compound  symmetry  system  functional  remark  result
hexagonal Fe₅Si₃  No. 193  Al_Fe (15-fold site), substituted fraction x = 1/20  EV93  doubtful  total spin magnetic moment of the cell 29.25 Bohr magnetons
trigonal RbK₃Na₂As₂  No. 156  v_Na⁰ (site 2 of 2), periodic cell with 32 atoms  r2SCAN+rVV10  -  total spin magnetic moment of the cell 1 Bohr magnetons; highest spin moment of any atom 0.229 Bohr magnetons
hexagonal BaNiO₃  No. 186  Ti_Ba, substituted fraction x = 1/6  DFT (LDA)  -  total spin magnetic moment of the cell 2 Bohr magnetons; highest spin moment of any atom 0.400 Bohr magnetons
monoclinic Rb₂KTlI₄  No. 10  v_Tl⁰, periodic cell with 32 atoms  DFT-HSE06  -  total spin magnetic moment of the cell 1 Bohr magnetons; highest spin moment of any atom 0.103 Bohr magnetons
monoclinic RbVOBr₄  No. 5  Hᵢ⁰, periodic cell with 28 atoms  rVV10  -  total spin magnetic moment of the cell 1 Bohr magnetons
monoclinic MgVSiO₅  No. 9  Va_Mg⁰, periodic cell with 32 atoms  MGGAC  -  total spin magnetic moment of the cell 1.976 Bohr magnetons; highest spin moment of any atom 1.007 Bohr magnetons
tetragonal Cs₂SnBr₂Cl₄  No. 139  Te_Br, substituted fraction x = 1/8  DFT-r2SCAN  -  total spin magnetic moment of the cell 1 Bohr magnetons; highest spin moment of any atom 0.442 Bohr magnetons
two-layer pseudowollastonite (CaSiO₃)  No. 15  Sb_Si (site 1 of 2), substituted fraction x = 1/6  OFR2  -  total spin magnetic moment of the cell 1 Bohr magnetons; highest spin moment of any atom 0.253 Bohr magnetons
orthorhombic Sr₃Sn₂O₇  No. 63  Cu_Sn, substituted fraction x = 1/4  r2SCAN-L  -  total spin magnetic moment of the cell 1 Bohr magnetons; highest spin moment of any atom 0.424 Bohr magnetons
triclinic Ga₈Te₃Se₄S  No. 1  As_Te (site 1 of 3), substituted fraction x = 1/6  PBE0  doubtful  total spin magnetic moment of the cell 0.500 Bohr magnetons; highest spin moment of any atom 0.121 Bohr magnetons
trigonal Ba₃Ti₂MnO₉  No. 164  v_O⁰ (next to 2 Ti), periodic cell with 45 atoms  DFT-PBEsol  -  total spin magnetic moment of the cell 9 Bohr magnetons; highest spin moment of any atom 3.178 Bohr magnetons
monoclinic YSc₅AlN₇  No. 8  v_Sc⁰ (site 3 of 5), periodic cell with 42 atoms  DFT-PBEsol  doubtful: the moment doesn't fit the electron count, so bands are partly filled on this k-mesh  total spin magnetic moment of the cell 0.848 Bohr magnetons; highest spin moment of any atom 0.229 Bohr magnetons
Cu2CdSiS2Se2  C2  Sb substituting for Cd, 1 in 4  DFT-PBEsol  doubtful  total spin magnetic moment of the cell 0.112 Bohr magnetons; highest spin moment of any atom 0.030 Bohr magnetons
monoclinic CaMnF₅  No. 15  Cd_Ca, substituted fraction x = 1/4  DFT-r2SCAN  not the ground state  total spin magnetic moment of the cell 16 Bohr magnetons; highest spin moment of any atom 3.411 Bohr magnetons
orthorhombic Pb₃O₄  No. 55  Tl_Pb (site 1 of 2), with 16.7% thallium  vdW-DF2  doubtful  total spin magnetic moment of the cell 0.001 Bohr magnetons; highest spin moment of any atom 0.000 Bohr magnetons
orthorhombic KNbO₃  -  Si_O (6-fold site), substituted fraction x = 1/18  r2SCAN+rVV10  -  total spin magnetic moment of the cell 2 Bohr magnetons
monoclinic CaWO₄  No. 15  Ti_W, substituted fraction x = 1/4  DFT-r2SCAN  -  total spin magnetic moment of the cell 2 Bohr magnetons; highest spin moment of any atom 0.687 Bohr magnetons
CsRbAg2HfSe4  P2  Bi substituting for Hf, 1 in 4  DFT-r2SCAN  -  total spin magnetic moment of the cell 1 Bohr magnetons; highest spin moment of any atom 0.171 Bohr magnetons
tetragonal scheelite BiVO4  I41/a  Co substituting for Bi, 1 in 4  PBEsol+SOC  -  total spin magnetic moment of the cell 3.991 Bohr magnetons; highest spin moment of any atom 2.778 Bohr magnetons; magnitude of the largest atomic orbital magnetic moment 0.109 Bohr magnetons
orthorhombic NaGaBr₄  No. 62  v_Na⁰, periodic cell with 24 atoms  DFT-r2SCAN  -  total spin magnetic moment of the cell 1 Bohr magnetons; highest spin moment of any atom 0.126 Bohr magnetons
orthorhombic Pb₄F₇I  No. 63  I_Pb⁰ (8-fold site), periodic cell with 24 atoms  mBEEF  doubtful: the cell's symmetry or starting geometry may have kept it from a lower structure  total spin magnetic moment of the cell 3 Bohr magnetons; highest spin moment of any atom 1.628 Bohr magnetons
rhombohedral Zn₂In₃AlO₈  No. 166  Pb_In, substituted fraction x = 1/6  DFT-PBEsol  doubtful  total spin magnetic moment of the cell 0.113 Bohr magnetons; highest spin moment of any atom 0.021 Bohr magnetons
hcp Co  -  Al_Co, substituted fraction x = 1/36  DFT (LDA)  doubtful  total spin magnetic moment of the cell 52.84 Bohr magnetons
Al6C3N2  R-3m  Rh substituting for Al (next to 1 N), 1 in 24  DFT-PBEsol  doubtful: the moment doesn't fit the electron count, so bands are partly filled on this k-mesh  total spin magnetic moment of the cell 0.642 Bohr magnetons; highest spin moment of any atom 0.231 Bohr magnetons
tetragonal K₂CoSnO₄  No. 82  v_Sn⁰, periodic cell with 32 atoms  DFT-r2SCAN  -  total spin magnetic moment of the cell 16 Bohr magnetons; highest spin moment of any atom 2.892 Bohr magnetons
trigonal Sc₄Cu₄PO₇  No. 164  dopants on mutually distant sites  DFT-r2SCAN  -  total spin magnetic moment of the cell 2 Bohr magnetons; highest spin moment of any atom 0.239 Bohr magnetons; energy change ΔE on forming the pair from isolated defects 0.227 eV
monoclinic InAl₂BP₄  No. 6  Sn_P (site 4 of 4), substituted fraction x = 1/16  DFT-HSE06  doubtful  total spin magnetic moment of the cell 0.000 Bohr magnetons; highest spin moment of any atom 0.000 Bohr magnetons
ilmenite-type ZnGeO₃  No. 148  Ag_Ge, substituted fraction x = 1/8  DFT (LDA)  -  total spin magnetic moment of the cell 0.999 Bohr magnetons; highest spin moment of any atom 0.324 Bohr magnetons
tetragonal K₄InBr₅  No. 87  S_Br (next to 2 In and 4 K), substituted fraction x = 1/20  DFT-PBEsol  -  total spin magnetic moment of the cell 0.993 Bohr magnetons; highest spin moment of any atom 0.195 Bohr magnetons
γ-Ni₂SiO₄  -  Se_O, substituted fraction x = 1/16  DFT-r2SCAN  -  total spin magnetic moment of the cell 16 Bohr magnetons; highest spin moment of any atom 1.701 Bohr magnetons
calcium titanate-type MgAl₂O₄  -  C_O (next to 3 Al), with 2.5% carbon  AK13  -  total spin magnetic moment of the cell 1.998 Bohr magnetons; highest spin moment of any atom 0.809 Bohr magnetons
In2SeS  -  neutral In vacancy (next to 1 In, 2 S and 1 Se) in a sheet, 32-atom cell  DFT-PBEsol  doubtful: the moment doesn't fit the electron count, so bands are partly filled on this k-mesh  total spin magnetic moment of the cell 0.507 Bohr magnetons; highest spin moment of any atom 0.074 Bohr magnetons